{"compound": "LiIr₂", "space_group": "Fd3̄m", "method": "rMS-RPBEl", "density of states within about 0.2 eV of the Fermi energy [states/eV per atom]": 1.600}
{"compound": "LuIr", "space_group": "P63/mmc", "system": "+1.2% uniaxial strain along [0001]", "method": "hybrid DFT (HSE06)", "density of states within about 0.2 eV of the Fermi energy [states/eV per atom]": 0.442, "mean magnitude of the group velocity on the Fermi surface [10⁵ m/s]": 3.784, "energy relative to the unstrained structure [meV/atom]": 0.963, "uniaxial normal stress (compression negative) [GPa]": 0.806}
{"compound": "Hf₂ZrAg", "space_group": "P4/mmm", "system": "on the lattice of Hf2NbAg", "method": "DFT (PBEsol)", "density of states within about 0.2 eV of the Fermi energy [states/eV per atom]": 1.203, "mean magnitude of the group velocity on the Fermi surface [10⁵ m/s]": 3.452, "free-carrier plasma energy averaged over all directions [eV]": 5.238, "ħω_p,ab [eV]": 5.615, "Drude plasma energy ħω_p along the c axis [eV]": 4.387, "product of resistivity and electron mean free path, averaged over directions [10⁻¹⁶ Ω m²]": 7.720}
{"compound": "ordered Al₀.₅In₀.₅Sc", "space_group": "P4/mmm", "method": "DFT (r2SCAN)", "density of states within about 0.2 eV of the Fermi energy [states/eV per atom]": 0.815, "mean magnitude of the group velocity on the Fermi surface [10⁵ m/s]": 3.239}
{"compound": "Si7C", "space_group": "P-4m2", "system": "-0.5% biaxial strain in the (001) plane", "method": "optB88-vdW", "density of states within about 0.2 eV of the Fermi energy [states/eV per atom]": 0.028, "energy relative to the unstrained structure [meV/atom]": 0.537, "average in-plane normal stress (+ tensile, − compressive) [GPa]": -0.933}
{"compound": "HfTa2Ru3", "space_group": "P4/mmm", "system": "on the lattice of HfZr2Ru3", "method": "MS2", "density of states within about 0.2 eV of the Fermi energy [states/eV per atom]": 1.308}
{"compound": "Cu₃AsSe₃S", "space_group": "R3m", "method": "DFT (r2SCAN)", "density of states within about 0.2 eV of the Fermi energy [states/eV per atom]": 0.357}
{"compound": "Mg₇Ga", "space_group": "Fm3̄m", "method": "SOGGA", "density of states within about 0.2 eV of the Fermi energy [states/eV per atom]": 0.428, "G_Hill [GPa]": 21.53, "modulus of elasticity (Hill average) [GPa]": 54.94, "single-crystal elastic constant C11 [GPa]": 57.65, "single-crystal elastic constant C12 [GPa]": 32.39, "single-crystal elastic constant C44 [GPa]": 30.79}
{"compound": "NiAs-type scandium monotelluride", "system": "-2% uniaxial strain along [1-100]", "method": "LAK", "density of states within about 0.2 eV of the Fermi energy [states/eV per atom]": 0.744, "mean magnitude of the group velocity on the Fermi surface [10⁵ m/s]": 3.228}
{"compound": "SrCuGa₂Sn", "space_group": "Imm2", "method": "hybrid DFT (HSE06)", "density of states within about 0.2 eV of the Fermi energy [states/eV per atom]": 0.313}
{"compound": "AuZnIn₂", "space_group": "P6₃/mmc", "method": "OFR2", "density of states within about 0.2 eV of the Fermi energy [states/eV per atom]": 0.349}
{"compound": "Mg₂ScAg", "space_group": "P4mm", "system": "on the lattice of Mg2ScCu", "method": "DFT (LDA)", "density of states within about 0.2 eV of the Fermi energy [states/eV per atom]": 0.640, "mean magnitude of the group velocity on the Fermi surface [10⁵ m/s]": 5.032}
{"compound": "L10 TiIr", "method": "DFT (PBEsol)", "density of states within about 0.2 eV of the Fermi energy [states/eV per atom]": 0.971, "mean magnitude of the group velocity on the Fermi surface [10⁵ m/s]": 4.332, "G_Hill [GPa]": 90.22, "modulus of elasticity (Hill average) [GPa]": 241.6, "single-crystal elastic constant C11 [GPa]": 411.7, "single-crystal elastic constant C12 [GPa]": 153.8}
{"compound": "ordered NbW₀.₅Mo₀.₅", "space_group": "C2/m", "method": "rVV10", "density of states within about 0.2 eV of the Fermi energy [states/eV per atom]": 0.721, "mean magnitude of the group velocity on the Fermi surface [10⁵ m/s]": 6.398}
{"compound": "Au₂AgNiIn₂", "space_group": "C2", "system": "+1% biaxial strain in the (010) plane", "method": "DFT (r2SCAN)", "density of states within about 0.2 eV of the Fermi energy [states/eV per atom]": 0.405, "energy relative to the unstrained structure [meV/atom]": 1.216, "average in-plane normal stress (+ tensile, − compressive) [GPa]": 1.000}
{"compound": "SrMgMnPt₂", "space_group": "I4̄m2", "method": "hybrid DFT (HSE06)", "remark": "not the ground state", "density of states within about 0.2 eV of the Fermi energy [states/eV per atom]": 0.323, "spin polarization near E_F [%]": -9.34, "G_Hill [GPa]": 31.13, "modulus of elasticity (Hill average) [GPa]": 82.35, "single-crystal elastic constant C11 [GPa]": 105.3, "single-crystal elastic constant C12 [GPa]": 50.99}